PBEsol on HSE06 geometries run on zinc-blende GaAs in F-43m, Si on As's site next to Zn on Ga's site, charge -1, spin 1/2, about C3v symmetry, nucleus: As with 4 Ga at 2.45 to 2.48 Å, 3.95 Å from the atom with the most spin, mean of 3 alike (remark: rough, as it's sensitive to the k-mesh) finished: arsenic-75 quadrupolar coupling constant CQ = -6.95 MHz